DFT results

A Be–B defect pair (Be$_{i}$–B$_{Ga}$) in wurtzite GaN (space group #186) (charge +2, Cs symmetry, atom: the defect's B, with 3 N and 1 Be as neighbours) was studied in r2SCAN, where its on-site force constant (stiffest axis, with all other atoms held) equals 37.5 eV/Å², its on-site force constant (middle axis, with all other atoms held) equals 18.5 eV/Å² and its on-site force constant (softest axis, with all other atoms held) equals 15.1 eV/Å².
Within r2SCAN, a Sc–Sc defect pair (Sc$_{Si}$–Sc$_{Si}$) in 4H-SiC (both on k sites of Si, spin moment 0 μB in charge state 0 and 1 μB in charge state -1, metastable in charge state -1) (remark: the spin is unsure; may be a broken-symmetry spin state; such values missed their lab check) is found to have a relaxation energy (charge 0, from the geometry of charge -1) of 0.16 eV, a Huang Rhys factor (charge 0, from the geometry of charge -1) of 2.8, an effective phonon energy (charge 0, along the 0/-1 configuration coordinate) of 34 meV, a relaxation energy (charge -1, from the geometry of charge 0) of 0.27 eV, a Huang Rhys factor (charge -1, from the geometry of charge 0) of 5.1 and an effective phonon energy (charge -1, along the 0/-1 configuration coordinate) of 42 meV.
Within HSE06-D3(BJ)//r2SCAN+rVV10, the ligand transfer F* + SiBr4 → Br* + SiFBr3, which hands Br to a top Al atom (originally bonded to 3 O and 3 F) on fluorinated α-Al2O3(0001), with 15.3 F per nm² (1.37 nm² cell) (remark: not checked against measurements; a surface atom is also pulled from its site) is found to have a reaction energy (from the separated reactants to the adsorbed products, before desorption) of 1.73 eV.
Intact adsorbed aniline on Si$_{0.5}$Ge$_{0.5}$(100)-(2×1):Cl with one Cl per dimer atom (at a coverage of 0.82/nm²) was studied in r2SCAN on r2SCAN+rVV10 geometries (remark: one random arrangement of the alloy), where its shift of the vacuum level by the adsorbate (relative to the adsorbate-free surface) equals -0.92 eV.